* hydroxylated monoclinic ZrO2(-111), with 4.5 bridging OH per nm², reaction O-H* + HfCp(NMe2)3 → O-Hf(C5H5)(NMe2)2* + HNMe2 (first ligand exchange), 1.33 nm² cell: HSE06-D3(BJ)//r²SCAN+rVV10 (remark: not checked against measurements; includes a rearrangement of the surface) initial-state adsorption energy ΔE_ads (negative if energetically favourable) -1.72 eV
* cleavage of the Sc–N bond by HF in water for the ScCl2(H2O)-NHSc(OH)2(H2O) cluster model of ScN, explicit solvation by 3 further H2O, 1 mol dm⁻³ etchant, mechanism in which the metal first coordinates the new ligand: ωB97M-V/C-PCM//B3LYP-D4 (remark: this method missed its lab check; the change with temperature is unreliable; the metal has fewer neighbors than in many solids, so may react far more easily than its film; the metal may hold too few waters; ωB97M-V's barriers on metals are below measured ones; forms with a further bridge, which can be much lower, were left out) log10 of the reaction rate per bond in 1/s from the Eyring equation at 80 °C with 1 M etchant 1.2
* pseudomorphic Al0.25Ga0.75N on GaN(0001), Ga atom (bonded to 3 N at 1.95 to 2.00 Å; 1.9 Å from the defect's centre; 3.5 Å into the GaN from the interface at the Ga face (0001) of GaN) at an N vacancy (charge 0; spin moment 1 μB; 4.2 Å into the GaN from the interface at the Ga face (0001) of GaN) in a stack: PBEsol ΔSCF on HSE06 geometries (remark: atoms' shifts narrowly missed their lab check; one small model of the interface; the alloy is an ordered stand-in) Ga 2p binding-energy shift excluding final-state screening, vs. the same atom with no defect 0.34 eV, Ga 2p ΔBE, final-state part (with defect minus without, same atom) -0.57 eV
* amorphous HfO2 with 6.7 F per nm², N atom (bonded to H and 2 C, and to Hf of the surface; donating an H bond to F) of intact adsorbed HNMe2, coverage 0.84 per nm²: PBEsol ΔSCF on r²SCAN+rVV10 geometries (remark: not checked against measurements; one small patch, and a learned potential made the glass; the surface is metastable, as it has a lower form; a bond of the surface opens) core-level N 1s binding-energy shift relative to N bonded to H and 2 C in gaseous HNMe2 0.87 eV
* hydroxylated anatase TiO2(001), with 4.7 terminal OH per nm², O atom (in HI2OTi; bonded to H and Ti, and to Ti of the surface; donating an H bond to O) of the adsorbed product of the step O-TiI3* + H2O → O-TiI2(OH)* + HI (earlier: TiI4 binds at O-H and loses I as HI), coverage 0.78 per nm²: HSE06 ΔSCF on r²SCAN+rVV10 geometries (remark: its lab check passed, but had no case like this; the real surface's full reconstruction is left out; the product may have lower forms) binding energy E_b of the oxygen 1s level with respect to the vacuum level of the surface without adsorbates (calibrated to one measured line) 536.54 eV, ΔBE(O 1s) vs. the substrate peak 0.79 eV
* F on O's site in amorphous Ga2O3, at an O site originally bonded to Ga at 1.83 Å, Ga at 1.93 Å, Ga at 1.95 Å: DFT-r2SCAN (remark: a learned potential made the glass; not checked against measurements; one site in one model) Fermi level, counted upwards from the conduction band minimum, at which the ion takes two electrons and parts into a neutral O vacancy and a distant ion (charge +1) 0.55 eV
* atomic Cl adsorbed on hydroxylated wurtzite ZnO(0001), with 5.6 bridging OH per nm², coverage 0.92 per nm²: rev-vdW-DF2//r²SCAN+rVV10 (remark: not checked against measurements; a self-trapped state could be lower; the gap nearly closes, so it's sensitive to the cell and method; the slab has an unscreened polarization field; a bond of the surface opens) adsorption energy (negative if bound) -2.31 eV, adsorption energy per half Cl2 molecule consumed, free Cl2 as reference -0.89 eV
* CuAl in C2/m, randomly placed F atoms on Cu sites, 6.0 per 100 lattice sites, or 12% of the Cu sites: DFT-PBEsol (remark: many defects may have changed form on relaxing) ρ_calc 5.12 g/cm^3, volumetric strain with respect to the ideal crystal with an equal number of sites (error bar of at least 0.5 percentage points) 1.0 %